1. monoclinic Rb₂BaSn₂Se₄ (C2/m, monoclinic): r2SCAN meta-GGA (remark: doubtful) hole mass (harmonic mean over directions) 0.683 m_e
2. monoclinic tantala (Ta₂O₅) (C2/m, monoclinic), ε_[001] = +1.6%, uniaxial: r2SCAN meta-GGA (remark: doubtful: it relaxed to a cell whose proportions differ from the given one's by over 8%) hole mass (harmonic mean over directions) 1.277 m_e, energy relative to the unstrained cell -0.070 meV/atom, uniaxial stress, positive in tension 0.113 GPa
3. orthorhombic CaNiGe₂ (Cmcm, orthorhombic): r2SCAN meta-GGA elastic Debye temperature 349.0 K
4. W2Ru5 (R-3m), +1.2% biaxial strain in the (0001) plane: r2SCAN meta-GGA volume 15 Å³/atom